Computed values

[PET-OMat-S (machine-learned potential)] rhombohedral MnH12TeO9 in R3, under 3 GPa: volume = 8.8 Å³/atom
[PBEsol] HgCu2SbS4 in I-42m: volume = 21.5 Å³/atom
[r2SCAN+D3(BJ)-ATM] TiNb2Ru4Al in R-3m, -2% biaxial strain in the (0001) plane: volume = 14.4 Å³/atom
[PBEsol] La2Pt3Hg3 in Amm2, -1.6% biaxial strain in the (001) plane: volume = 22.0 Å³/atom